Task: estimate the transition-state theory on r²SCAN+rVV10 (no better than guessing on published processes) result for the initial uptake of bis(cyclopentadienyl)dihydridomolybdenum with no inhibitor on pair of bare Cu(111) and, as its reference, amorphous SiO2 with 4.1 OH/nm² (precursor pressure of 10 Pa) (remark: this method missed its lab check on sticking probabilities; first steps on ideal surfaces, not a film's selectivity; one patch of a glass that a learned potential made; the slab has a lower form; this approach missed its lab check on selectivity; uptake on Cu(111) may be too high; uptake on SiO2 may be too high).
Answer: log10 of the uptake rate on Cu(111) over that on SiO2 (350 °C) 6.5